At the PET-OMAD-S (machine-learned potential) level, ordered GeS0.75Te0.25 (C2/m) shows a G_VRH of 30.82 GPa, a Hill-averaged Young's modulus of 79.76 GPa, a Poisson's ratio from the Hill-averaged bulk and shear moduli of 0.294, a longitudinal sound velocity vl (polycrystalline) of 4.523 km s⁻¹, a transverse elastic wave velocity in the polycrystal of 2.443 km s⁻¹ and an elastic-constant Debye temperature TD of 295.8 K.